First-principles data

r2SCAN run on monoclinic ZrO2, defect pair of C at the O position and Sr at the Zr position (C_O–Sr_Zr), defect charge -2, O site with CN = 4, host d(O–Zr) = 2.15–2.27 Å (remark: such values missed their lab check) finished: initial-state ΔBE(O 1s) vs. defect-free crystal (single atom at r = 2.4 Å from defect center) = -0.79 eV, initial-state ΔBE(O 1s) vs. defect-free crystal (single atom at r = 2.5 Å from defect center) = -0.56 eV, initial-state ΔBE(O 1s) vs. defect-free crystal (single atom at r = 2.7 Å from defect center) = 1.04 eV, initial-state ΔBE(O 1s) vs. defect-free crystal (single atom at r = 3.0 Å from defect center) = -0.82 eV, oxygen 1s initial-state core-level shift (CLS) in binding energy with respect to the pristine crystal, for the one atom with the lower value among 2 inequivalent types 3.1 Å from the center of the defect = -0.78 eV, O 1s BE shift vs. defect-free bulk in the initial-state approximation (single atom 3.1 Å from the defect centre, higher-valued of 2 environments at this distance) = -0.41 eV
r2SCAN run on hexagonal La2O3, defect pair of Hf at the La position and H in an interstitial position (Hf_La–H_i), defect charge 0, O site with CN = 4, host d(O–La) = 2.37–2.45 Å (remark: such values missed their lab check) finished: initial-state ΔBE(O 1s) vs. defect-free crystal (single atom at r = 1.2 Å from defect center) = 0.18 eV, initial-state ΔBE(O 1s) vs. defect-free crystal (single atom at r = 2.0 Å from defect center) = -0.32 eV, ΔEB(O 1s) relative to the perfect crystal (initial state, mean of 2 atoms 2.8 Å from the defect centre) = 0.20 eV, ΔEB(O 1s) relative to the perfect crystal (initial state, mean of 2 atoms 3.1 Å from the defect centre) = 0.01 eV, ΔEB(O 1s) relative to the perfect crystal (initial state, mean of 2 atoms 3.6 Å from the defect centre) = 0.30 eV, initial-state ΔBE(O 1s) vs. defect-free crystal (single atom at r = 4.3 Å from defect center) = 0.33 eV
r2SCAN run on monoclinic HfO2 [P21/c], Sc on Hf's site next to interstitial Cu, charge 0 (remark: such values missed their lab check) finished: initial-state ΔBE(O 1s) vs. defect-free crystal (single atom at r = 3.2 Å from defect center) = -0.13 eV, initial-state ΔBE(O 1s) vs. defect-free crystal (single atom at r = 3.6 Å from defect center) = 0.04 eV, initial-state ΔBE(O 1s) vs. defect-free crystal (single atom at r = 5.4 Å from defect center) = 0.14 eV, initial-state ΔBE(O 1s) vs. defect-free crystal (single atom at r = 5.7 Å from defect center) = 0.10 eV
r2SCAN run on α-Al2O3 [R-3c], C on Al's site next to Ca on Al's site, charge 0 (remark: such values missed their lab check) finished: oxygen 1s initial-state core-level shift (CLS) in binding energy with respect to the pristine crystal, for the one atom with the lower value among 2 inequivalent types 2.9 Å from the center of the defect = -0.36 eV, O 1s BE shift vs. defect-free bulk in the initial-state approximation (single atom 2.9 Å from the defect centre, higher-valued of 2 environments at this distance) = 0.41 eV, initial-state ΔBE(O 1s) vs. defect-free crystal (single atom at r = 3.2 Å from defect center) = -1.22 eV, initial-state ΔBE(O 1s) vs. defect-free crystal (single atom at r = 3.4 Å from defect center) = -0.85 eV, oxygen 1s initial-state core-level shift (CLS) in binding energy with respect to the pristine crystal, for the one atom with the lower value among 2 inequivalent types 3.5 Å from the center of the defect = -0.58 eV, O 1s BE shift vs. defect-free bulk in the initial-state approximation (single atom 3.5 Å from the defect centre, higher-valued of 2 environments at this distance) = 0.19 eV